Compound; Space group; Functional; Result
orthorhombic La3Co2Sn7; Cmmm, no. 65; r²SCAN; "G-modulus 40.5 GPa; Young's modulus 103 GPa; lateral contraction ratio ν 0.27; density 7.64 g/cc; incompressibility K 73.4 GPa; universal anisotropy factor AU 0.10"
monoclinic CaSeO3; P21/c, no. 14; r²SCAN+rVV10; "n(Se 4p) per atom summed over filled states 2.1; occupied Se 4p band centre relative to the VBM -4.74 eV; n(O 2p) per atom summed over filled states 5.0; occupied O 2p band centre relative to the VBM -2.50 eV"
monoclinic AgPtF5; C2/c, no. 15; r²SCAN; "calculated rate of change of the minimum vertical gap with the natural logarithm of volume -0.64 eV; incompressibility K 19.1 GPa"
RuPS; P21/c; r²SCAN shifted to the HSE06 gap; "long-wavelength refractive index 3.87; ion-clamped dielectric constant 15.0; real part of the complex refractive index at 589 nm 4.64; long-wavelength birefringence 0.097; double refraction for 589 nm light 0.826; direct optical absorption onset E_onset at 1 μm⁻¹ 1.82 eV"
monoclinic Sc(Se2O6)(SeO3); Cc, no. 9; r²SCAN; average volume per atom 14.9 A^3/atom
monoclinic PtTe5; C2/m, no. 12; r²SCAN+rVV10; "closest Pt–Te contact distance 2.71 angstrom; NN Te–Te separation 2.99 angstrom"
monoclinic K3Sr2SbO6; C2/m, no. 12; r²SCAN; conduction-band effective mass 0.44 m₀
tetragonal La2Ag3ZnIn4; P-4m2, no. 115; r²SCAN; "closest Ag–In contact distance 2.66 angstrom; closest Zn–In contact distance 2.73 angstrom; closest La–In contact distance 3.49 angstrom"
monoclinic KPbB5O9; P21/c, no. 14; r²SCAN; "calculated Eg^dir 5.13 eV; calculated Eg (with SOC) 4.52 eV"
triclinic Mg5Al; P1, no. 1; r²SCAN; "plasma frequency ωp 6.84 eV; vF,rms 10.0 ×10⁵ m/s; product of electrical resistivity ρ and carrier mean free path λ 11.3 ×10⁻¹⁶ Ω m²; minimum unscreened plasma frequency 6.49 eV; largest principal value of ωp 7.24 eV; ρλ product along the best axis 10.2 ×10⁻¹⁶ Ω m²"
MgZn12; I4/mmm; r²SCAN; "volume-normalized absorption cross section of a small nanosphere in water (400–700 nm) 6.0 μm²/μm³; volume-normalized absorption cross section of a small nanosphere in water (700–1350 nm) 1.8 μm²/μm³"
trigonal Sr6N3Br2F; P-3m1, no. 164; r²SCAN shifted to the HSE06 gap; "real part of the refractive index at 589 nm with the electric field perpendicular to c 2.22; refractive index at 589 nm for light polarized along c 2.24"
orthorhombic Ca2NiCoN2; Pmmm, no. 47; r²SCAN; "magnitude of the Ni quadrupole coupling constant 9.65 MHz; highest ν_NQR(Ni) 4.83 MHz; Vzz(Co) 1.18 ×10²¹ V/m²; η of the EFG at Co 0.76; magnitude of the Co quadrupole coupling constant 11.9 MHz; highest ν_NQR(Co) 2.40 MHz"
orthorhombic YIr5Si2; Immm, no. 71; r²SCAN; "imaginary part of the interband dielectric function at 0.5 eV 67; imaginary part of the interband dielectric function at 0.75 eV 41; imaginary part of the interband dielectric function at 1 eV 32; imaginary part of the interband dielectric function at 1.25 eV 28; imaginary part of the interband dielectric function at 1.5 eV 26; imaginary part of the interband dielectric function at 2 eV 21"
tetragonal ThPSe; P4/nmm, no. 129; r²SCAN; bulk modulus B0 94 GPa
monoclinic PS2; C2, no. 5; r²SCAN+rVV10; "elastic constant C44 1.8 GPa; elastic constant C55 2.1 GPa; elastic constant C66 14.7 GPa; elastic constant C15 0.2 GPa; elastic constant C25 0.0 GPa; elastic constant C35 0.1 GPa"